Simulation summary

Task: estimate the RPBE on rescaled r2SCAN geometries result for an added chlorine atom in amorphous W<sub>2</sub>C (in one cell, at the highest saddle of the easiest endless path, with nearby atoms W 2.38, W 2.39, W 2.41, W 2.43, C 2.55, C 2.55, C 2.60, W 2.82 Å away, without zero-point energy) (remark: not checked against measurements; for H in metallic glasses such barriers are mostly above the measured ones; a learned potential made the glass).
Answer: E<sub>a</sub>,perm (per atom, vs. Cl<sub>2</sub> gas) 5.14 eV

Task: estimate the r2SCAN result for an added carbon atom in amorphous W<sub>2</sub>C (one model cell, bottleneck saddle of the easiest infinite path, saddle neighbours W 1.92/1.92/2.07/2.13 Å, ZPE not included) (remark: not checked against measurements; an unconverged hop may be higher; exchange with the host's own atoms wasn't searched, and may be easier; for H in metallic glasses such barriers are mostly above the measured ones; a learned potential made the glass).
Answer: E<sub>a</sub>,perm per atom (diamond reference) 2.49 eV and diffusion barrier 2.30 eV

Task: estimate the PBEsol on rescaled r2SCAN geometries result for an extra Cl atom in amorphous Ta75Si25 (in one cell, at the highest saddle of the easiest endless path, with nearby atoms Si 2.34, Ta 2.37, Ta 2.38, Ta 2.40, Ta 2.80 Å away, without zero-point energy) (remark: not checked against measurements; for H in metallic glasses such barriers are mostly above the measured ones; a learned potential made the glass).
Answer: E<sub>a</sub>,perm (per atom, vs. Cl<sub>2</sub> gas) 2.89 eV

Q: What does RPBE on rescaled r2SCAN geometries give for an extra F atom in amorphous Ru72B28 (in one cell, at the highest saddle of the easiest endless path, with nearby atoms B 1.89, Ru 2.11, Ru 2.22, Ru 2.27, Ru 2.28 Å away, without zero-point energy) (remark: not checked against measurements; for H in metallic glasses such barriers are mostly above the measured ones; a learned potential made the glass)?
A: The E<sub>a</sub>,perm (per atom, vs. F<sub>2</sub> gas) is 1.93 eV.

Q: What does r2SCAN give for an added sulfur atom in amorphous TiSi (in one cell, at the highest saddle of the easiest endless path, with nearby atoms Ti 2.16, Si 2.33, Ti 2.42, Si 2.43, Ti 2.45 Å away, without zero-point energy) (remark: not checked against measurements; for H in metallic glasses such barriers are mostly above the measured ones; a learned potential made the glass)?
A: The activation energy for permeation per atom relative to triplet S<sub>2</sub> gas is 0.67 eV.

Q: What does r2SCAN give for an added oxygen atom in amorphous NbN (averaged over cells, excluding ZPE) (remark: not checked against measurements; a cell of the glass isn't fully settled; the settled glass's own saddles weren't calculated, which makes the barrier unsure; for H in metallic glasses such barriers are mostly above the measured ones; a learned potential made the glass)?
A: The activation energy for permeation per atom relative to triplet O<sub>2</sub> gas is -1.46 eV.

Q: What does PBEsol on rescaled r2SCAN geometries give for an extra F atom in amorphous W36Si14N50 (in one cell, at the highest saddle of the easiest endless path, with nearby atoms W 2.11, N 2.20, N 2.25, W 2.29, N 2.30, W 2.48 Å away, without zero-point energy) (remark: not checked against measurements; an unconverged hop may be higher; for H in metallic glasses such barriers are mostly above the measured ones; a learned potential made the glass)?
A: The E<sub>a</sub>,perm (per atom, vs. F<sub>2</sub> gas) is -0.45 eV.

Q: What does RPBE on rescaled r2SCAN geometries give for an added boron atom in amorphous Ti<sub>42</sub>Si<sub>8</sub>N<sub>50</sub> (averaged over cells, excluding ZPE) (remark: not checked against measurements; a cell of the glass isn't fully settled; the settled glass's own saddles weren't calculated, which makes the barrier unsure; an unconverged hop may be higher; for H in metallic glasses such barriers are mostly above the measured ones; a learned potential made the glass)?
A: The E<sub>perm</sub> per atom vs. α-rhombohedral B is 2.02 eV.

Task: estimate the PBEsol on rescaled r2SCAN geometries result for an added chlorine atom in amorphous Ir<sub>45</sub>Ta<sub>55</sub> (in one cell, at the highest saddle of the easiest endless path, with nearby atoms Ta 2.33, Ta 2.36, Ta 2.38, Ta 2.46, Ir 2.51 Å away, without zero-point energy) (remark: not checked against measurements; an unconverged hop may be higher; for H in metallic glasses such barriers are mostly above the measured ones; a learned potential made the glass).
Answer: E<sub>a</sub>,perm (per atom, vs. Cl<sub>2</sub> gas) 3.58 eV

Q: What does RPBE on rescaled r2SCAN geometries give for an extra Ar atom in amorphous Ti37Al27C36 (in one cell, at the highest saddle of the easiest endless path, with nearby atoms Al 2.55, Al 2.60, Al 2.65, Al 2.85, Al 3.07, Al 3.11, Al 3.22, Ti 3.45, Ti 3.56 Å away, without zero-point energy) (remark: not checked against measurements; for H in metallic glasses such barriers are mostly above the measured ones; a learned potential made the glass)?
A: The activation energy for permeation per atom, referenced to gaseous Ar is 6.69 eV.